Computed values

r2SCAN+rVV10 predicts that a film of P2_1/m MoTe2(001) on P2/c LuTaO4(11-1) (remark: this method failed a lab check: work of separation) has an interface separation energy of 0.44 J m-2. r2SCAN+rVV10 gives a film of Pnma TiSi(110) on F-43m TmNiSb(110) (remark: this method failed a lab check: work of separation) an interface separation energy of 2.27 J m-2. r2SCAN+rVV10 gives a film of R-3m Bi4Se3(0001) on C2/m TiO(20-1) an interface separation energy of 1.99 J m-2, a d_min (film–substrate) of 2.54 Å and a contact potential difference Φ(Bi4Se3) − Φ(TiO) of 2.12 eV. r2SCAN+rVV10 predicts that a film of Fd-3m TiW(110) [bcc (110)] on Cmcm ZrGe2(010) has an interface separation energy of 4.06 J m-2, a d_min (film–substrate) of 2.52 Å and a contact potential difference Φ(TiW) − Φ(ZrGe2) of -0.66 eV. r2SCAN+rVV10 gives a film of Cmcm VB(010) on P4_2/nmc HfO2(100) (remark: this method failed a lab check: work of separation) an interface separation energy of 2.40 J m-2. r2SCAN+rVV10 predicts that a film of Pnma GdGaO3(001) on Immm Rb2PtS2(001) has an interface separation energy of 0.37 J m-2, a d_min (film–substrate) of 2.87 Å and an interface dipole potential step ΔV of 0.81 eV. r2SCAN+rVV10 gives Ag(001) on a HfO2(001) (tetragonal zirconia type) substrate (remark: this method failed a lab check: a work of adhesion's change between two substrates) a work of interfacial separation per unit area of 0.70 J m-2, an effective work of adhesion min(W_sep, 2γ_metal) of 0.70 J m-2 and a Young contact angle θY of 117 degrees. r2SCAN+rVV10 predicts that I4/mmm Sr4As2O(101) on P63/mmc LaSeF(0001) has an interface separation energy of 1.41 J m-2, a d_min (film–substrate) of 2.16 Å and an interface dipole potential step ΔV of -0.31 eV.